At the r2SCAN+rVV10 level, the etch step (*Ge)SiH2(OH) + H2O(g) → *GeH + SiH2(OH)2(g) (H2O breaking the last Si-Ge back bond) on (111) surface of germanium with every outermost atom terminated by a single hydrogen atom (1.25 nm² cell) shows a bond length d_Ge–H in the product for the bond formed in the reaction of 1.54 Å.